DFT results

Crystal  Space group  Case  Method  Remark  Result
Cs2HgGeO4  No. 5  -  r2SCANh  -  atomic volume 19.8 Å³ per atom
Na8UP  P4/nmm  -  r²SCAN  -  atomic volume 35.2 Å³ per atom
Tl3AgSe2  No. 14  -  r2SCAN+rVV10  -  E_f -0.33 eV/atom
MgV6Sn6  P6/mmm  -  r²SCAN  -  atomic volume 18.4 Å³ per atom
CrSnF6  No. 2  -  r²SCAN  -  maximum magnetic moment on an individual atom 3.11 Bohr magnetons; magnetic polarization J 0.41 T; energy of the lowest non-ferromagnetic order relative to the ferromagnetic state 1.4 meV per magnetic atom
Mg2C3  Pnnm  -  HSEsol  -  calculated Eg 2.38 eV
MnFeO2(OH)2  No. 43  double counting: following, kelvin: 600  PBEsol+DMFT at 600 K, paramagnetic  -  paramagnetic DMFT band gap 1.7 eV; largest long-lived local moment along one axis in paramagnetic DMFT 4.7 Bohr magnetons; maximum instantaneous local moment along a single axis (DMFT) 4.75 Bohr magnetons
LiCu5Si2  No. 123  -  GGA-PBEsol  -  net magnetization 0.00 Bohr magnetons per atom
Mo2P2O7  No. 12  -  r2SCAN+U  -  calculated direct band gap 3.68 eV
NaAlP2  I-4m2  -  HSE  -  calculated Eg 0.00 eV
EuMg2H6  No. 123  -  r²SCAN  the magnetic order is undecided  maximum magnetic moment on an individual atom 6.69 Bohr magnetons; magnetic polarization J 0.74 T; abs(P(EF)) 100 %; energy of the lowest non-ferromagnetic order relative to the ferromagnetic state 0.0 meV per magnetic atom
Hg2As3Cl  No. 15  -  HSE  -  calculated Eg 1.54 eV